DFT results

| crystal | symmetry | functional | result |
|---|---|---|---|
| K₂GeWO₆ | Fm3̄m, cubic | r2SCAN | cell volume per atom 11.4 Å³/atom |
| WS₂:Ta (N_Ta = 10^20.62 cm⁻³, T_growth = 1100 °C, anion share = 0.65) | - | VASP (PBEsol) | common logarithm of the number of holes per cubic centimeter 20.62; supersaturation (μ − μ_sat) -0.289 eV |
| PbGeS2 | P-1 | r²SCAN+rVV10 | E_hull (compound itself excluded from the hull) 50 meV per atom |
| SrCu | R3̄m, rhombohedral | r²SCAN+rVV10 | ΔEf -0.05 eV/atom |